First-principles data

formula	symmetry	case	functional	remark	isotropic ²⁹Si hyperfine coupling a [MHz]	axial ²⁹Si hyperfine coupling b (A∥ = a + 2b) [MHz]
beta-Si<sub>3</sub>N<sub>4</sub>	-	Y substituting for Si (YSi), charge -2, spin 1/2, about Cs symmetry, nucleus: Si with 4 N at 1.65 to 1.81 Å, 2.9 Å from the atom with the most spin, mean of 2 alike	HSE06	this charge is never the stable one; the isotropic part lacks core polarization	-8.54	-12.1
diamond cubic Si	Fd-3m, cubic	Mn in an interstitial position (Mn<sub>i</sub>), charge +1, spin 2, about C3v symmetry, nucleus: Si with 4 Si at 2.34 to 2.41 Å and 1 Mn at 2.47 Å, 2.47 Å from the atom with the most spin, mean of 3 alike	r²SCAN on HSE06 geometries	the isotropic part lacks core polarization	3.04	1.39
zinc-blende SiC	-	vacancy-vacancy pair (VC–VC), 3C polytype, charge +1, spin 1/2, about Cs symmetry, nucleus: Si with 4 C at 1.88 to 1.90 Å, 3.06 Å from the atom with the most spin, mean of 2 alike	r²SCAN on HSE06 geometries	the isotropic part lacks core polarization	-8.06	-1.21